Formula & Symmetry & Method & Remark & Result \\
\hline
SnHgK$_2$SSe$_3$ & Cm & DFT (r2SCAN) & without LO-TO splitting & highest phonon wavenumber at q = 0 (without LO–TO splitting) 308 cm^-1 \\
BiAu$_3$Na$_2$KSb & R3m & hybrid DFT (HSE06) & - & volume per atom 27 A^3/atom \\
AlCu$_2$Pt & P4/mmm & MS-B86bl & - & density of states within about 0.2 eV of the Fermi energy 0.387 states/eV per atom; Fermi velocity averaged over the Fermi surface 6.590 10⁵ m/s \\
LiBa$_2$O$_3$ & Immm & DFT (r2SCAN) & - & wavenumber of the lowest-lying optical phonon at the Brillouin zone centre (negative if imaginary) 32.46 cm^-1 \\